An In atom (bonded to 5 O; 3.83 Å from the defect) at an O vacancy holding one H (charge +1; as H on metal; the missing O was bonded to 1 In and 2 Zn; nearest metals Zn at 1.9 Å, In at 2.0 Å, Zn at 2.0 Å, In at 3.2 Å and Zn at 3.3 Å) in a-In-Zn-O (cation ratio In:Zn = 1:2) was studied in HSE06 on r²SCAN geometries (remark: such values missed their lab check, which had only other elements; a learned potential made the glass), where its quadrupole coupling constant C_Q of ¹¹⁵In equals -204 MHz.

Within r²SCAN+rVV10, a shorted PbTiO₃-based FeCAP (P4mm phase, (001) orientation) with Pt(001) electrodes (17 cation planes thick, ending in PbO, fcc Pt strained to fit the film, abrupt single-domain model, with La in place of all the outermost cations at its top interface, polarized away from the top interface) (remark: the same calculation in HSE06 missed its lab check; a band edge is near the Fermi level in r2SCAN+rVV10, so carriers may spill into the film) is found to have a Schottky barrier for electrons Φ_Bn (P away from the contact) of 1.80 eV, a Φ_n (P pointing toward the interface) of 0.95 eV, a φ_Bp at the interface where P points from the electrode into the film of 0.22 eV and a p-type Schottky barrier with polarisation pointing towards the interface of 1.07 eV.

the gas-phase dissociation GaBr3(PMe3) → GaBr2(PMe3) + Br was studied in ωB97M-V//ωB97X-D3(BJ) (remark: not checked against measurements), where its bond strength (BDE, 0 K) equals 3.78 eV.

Within rev-vdW-DF2, the band of the scissor of CH2 bonded to C and Zn (one mode per cell) at the reacting site after the step O-H* + ZnEt2 → O-ZnEt* + C2H6 on hydroxylated m-HfO₂(1̄11) (2.3 terminal OH and 2.3 μ-OH per nm²) (lateral cell size 1.3 nm²) (remark: not checked against measurements; the product may have lower forms) is found to have an integrated IR absorption intensity per cell, polarised along the surface normal of 1.4 km/mol.

Within ωB97M-V//ωB97X-D3(BJ), gaseous BCl2(OH2)⁻ (in loosely held pieces, anion of: aquadichloroboron) is found to have a spin multiplicity of the lowest electronic state of 1.

A freestanding 0.78-nm-thick (001)-oriented thin film of MoSi₂ (space group I4/mmm) (conduction along [110] at 300 K, slab of 6 atomic layers cleaved to leave Si 1.29 Å above the underlying Mo plane on each face, ordered array of 9.7 O adatoms per nm² on the upper face) was studied in RPBE on rescaled r²SCAN geometries (remark: not checked against measurements; partly reconstructed from the ideal cut), where its G_ball/W (ΔE_F = -0.2 eV) equals 4.17 G₀/nm, its G_ball/W (ΔE_F = -0.1 eV) equals 3.52 G₀/nm, its G_ball/W (ΔE_F = +0.1 eV) equals 3.15 G₀/nm and its G_ball/W (ΔE_F = +0.2 eV) equals 4.67 G₀/nm.

CH₃CH(CH₂)NC(CH₂)N(a) → CH₃C(CH₂)NC(CH₂)N(a) + H(a) on NiSi(111)-Ni/Si was studied in r²SCAN+rVV10//rev-vdW-DF2 (remark: the same calculation in rev-vdW-DF2 missed its lab check; a much lower path may exist), where its forward activation barrier from the adsorbed reactant equals 1.43 eV.

the gas-phase DEA channel NiPr + e⁻ → CH₃CHN + CH₃⁻ (parent molecule: isopropylnitrene) was studied in B2GP-PLYP-D3(BJ)//ωB97X-D3(BJ) (remark: not checked against measurements), where its 0 K thermochemical threshold energy equals 0.86 eV.

Within transition-state theory on rev-vdW-DF2//r²SCAN+rVV10, the reaction MoO2Cl2 → MoO2Cl2* (in which the surface's O-Si bond parts) at a full inhibitor layer of (dimethylamino)trimethylsilane (bound by SiMe3(NMe2) → SiC3H9* + C2H6N*; 0.7 per nm²) on dried a-SiO₂ substrate with strained Si exposed at the surface and free OH at 1.4 groups/nm² (1.45 nm² supercell, gas pressure 10 Pa) (remark: not checked against measurements; an unconfirmed saddle; one patch of a glass that a learned potential made; the product can fall back, so it assumes a further step that takes 1 s; the slab has a lower form; with estimated vibrations) is found to have a log10(r_net / s⁻¹) per site at 250 °C, competing reactions neglected of -2.3, a log10(r_net / s⁻¹) per site at 400 °C, competing reactions neglected of -4.0 and a log10(r_net / s⁻¹) per site at 550 °C, competing reactions neglected of -5.7.

Within r²SCAN+rVV10, wz-AlN with a cation-site La concentration of 33.3% ((0001) film, -3% epitaxial strain, one Al₃₂La₁₆N₄₈ SQS supercell, single-domain state) (remark: functionals disagree widely) is found to have a clamped-ion contribution to the piezoelectric constant e33 of -0.83 C/m2 and an e33^int of 1.15 C/m2.

Within HSE06-D3(BJ)//r²SCAN+rVV10, the reaction Cl* + H* → HCl(g) (recombinative desorption) at the two atoms of one dimer (Ge-Cl and Si-H) on otherwise clean Ge(001)-2×1 (2.56 nm² cell) (remark: r2SCAN+rVV10 missed its lab check on barriers; the saddle may be that of another motion) is found to have an activation barrier of 2.03 eV, an activation energy of the reverse reaction starting from an intermediate of 1.24 eV and an overall energy barrier including desorption (largest rise from any state to a later one) of 2.23 eV.

Within r²SCAN+rVV10, wurtzite-structure Al₀.₇₅Sc₀.₂₅N containing 2.08 at.% calcium and 2.08 at.% silicon relative to total cations (fully relaxed, single Al₃₄Sc₁₂SiCaN₄₈ SQS, single domain) is found to have a clamped-ion contribution to the piezoelectric constant e33 of -0.51 C/m2, an e33^int of 2.66 C/m2 and a frozen-ion elastic constant C33 of 387 GPa.

Within r²SCAN on r²SCAN+rVV10 geometries, one H2 molecule in amorphous SiO₂ with one OH group per six Si atoms (Si₃₆O₇₅H₆ model) (remark: not checked against measurements; the glass is a bond-switching model) is found to have a median lowest-site insertion energy E_ins (5 cells, free-gas reference, negative = bound) of -0.04 eV.

the gas-phase reaction Ta(OtBu)5 + H2O → Ta(OH)(OtBu)4 + tBuOH was studied in PBE0-D3(BJ), where its size of the imaginary frequency along the reaction coordinate at the transition state equals 836 cm-1, its breaking O-H bond length in the transition state equals 1.237 Å, its breaking Ta-O bond length in the transition state equals 2.173 Å, its r‡(O···H), forming equals 1.178 Å and its r‡(Ta···O), forming equals 2.195 Å.

Within r²SCAN on r²SCAN+rVV10 geometries, intact adsorbed Hf(OMe)4 on pristine Mo(110) (adsorbed at a surface density of 0.89 × 10¹⁴ per cm²) is found to have a Φ (with adsorbate) of 3.53 eV.

the gas-phase reaction SbH2(NEtMe) → SbH2(NHMe) + C2H4 was studied in transition-state theory on ωB97M-V//PBE0-D3(BJ) (remark: not checked against measurements), where its log10(k∞/s⁻¹) at 200 °C equals -16.4, its log10(k∞/s⁻¹) at 300 °C equals -11.2 and its log10(k∞/s⁻¹) at 400 °C equals -7.5.